Calculated properties

transition-state theory on r²SCAN+rVV10 gives the reaction O-[C3H9Si]* + HfCl4 → O-HfCl3* + [C3H9Si]Cl at a full inhibitor layer of (dimethylamino)trimethylsilane (bound by SiMe3(NMe2) + H* → SiC3H9* + C2H7N; 3.1 per nm²) on hydroxylated m-HfO2(-111) (2.3 terminal OH/nm², 2.3 bridging OH/nm²) (1.31 nm² periodic slab, gas held at 10 Pa) (remark: not checked against measurements; a higher saddle may lie on the way; with estimated vibrations) a Arrhenius activation energy of the reaction from the adsorbed state (250 °C) of 2.38 eV, a log10 of the prefactor of the reaction from the adsorbed state in s⁻¹ (250 °C) of 11.2, a log10 of the rate constant of the reaction from the adsorbed state in s⁻¹ (250 °C) of -11.8 and a log10 of the reaction probability per collision (250 °C) of -26.0. transition-state theory on optB88-vdW//r²SCAN+rVV10 predicts that the reaction N-H* + Ru(acac)2(CO)2 → N-Ru(acac)(CO)2* + Hacac (Ru(acac)2(CO)2 = bis(acetylacetonato)dicarbonylruthenium) on amorphous Si3N4 with 4.3 NH2 and 4.3 NH per 100 Å² of surface (2.33 nm² periodic slab, gas held at 10 Pa) (remark: r2SCAN+rVV10 missed its lab check on sticking probabilities; its edge-sharing tetrahedra may be unusually reactive; one patch of a glass that a learned potential made; the saddle may be that of another motion; the slab has a lower form) has a Arrhenius activation energy of the reaction from the adsorbed state (250 °C) of 1.29 eV, a log10 of the rate constant of the reaction from the adsorbed state in s⁻¹ (250 °C) of 0.0, a log10 of the reverse rate constant in s⁻¹ (250 °C) of 10.9 and a log10 of the reaction probability per collision (250 °C) of -10.1. transition-state theory on optB88-vdW//r²SCAN+rVV10 predicts that the reaction Ru(EtCp)2 → C14H17Ru* + H* (by C-H scission; Ru(EtCp)2 = bis(ethylcyclopentadienyl)ruthenium) at a full inhibitor layer of (dimethylamino)dimethyl(octyl)silane (bound by SiMe2(nOct)(NMe2) → SiC12H28N* + ½ H2; 1.9 per nm²), less one molecule per cell, on Ru (0001), bare (1.57 nm² periodic slab, gas held at 10 Pa) (remark: not checked against measurements; the reference layer relaxed to a lower form; with estimated vibrations) has a Arrhenius activation energy of the reaction from the adsorbed state (250 °C) of 0.93 eV, a log10 of the rate constant of the reaction from the adsorbed state in s⁻¹ (250 °C) of 3.9, a log10 of the reverse rate constant in s⁻¹ (250 °C) of 6.0 and a log10 of the reaction probability per collision (250 °C) of -2.0. transition-state theory on r²SCAN+rVV10 gives the reaction [C4H9S]* + WF6 → F* + [C4H9S]WF5 at a full inhibitor layer of butanethiol (bound by BuSH → C4H9S* + ½ H2; 5.6 per nm²), less one molecule per cell, on bare TiN(100) surface (1.78 nm² periodic slab, gas held at 10 Pa) (remark: not checked against measurements; from a constrained structure, not a true saddle; the reference layer relaxed to a lower form; the top may be a constrained point on the way into the layer; with estimated vibrations) a Arrhenius activation energy of the reaction from the adsorbed state (400 °C) of 0.62 eV, a log10 of the rate constant of the reaction from the adsorbed state in s⁻¹ (400 °C) of 6.2 and a log10 of the reaction probability per collision (400 °C) of -5.8.